DFT results

crystal, space group, theory, result
VBeRbO4, "Pna2_1, orthorhombic", DFT (r2SCAN), energy offset between the first and second valence bands 0.00 eV
CsRbAl2I8, R-3, r2SCAN+rVV10, ⟨q_Bader⟩(Cs) 0.86 e; ⟨q_Bader⟩(Rb) 0.85 e; ⟨q_Bader⟩(Al) 2.20 e; ⟨q_Bader⟩(I) -0.76 e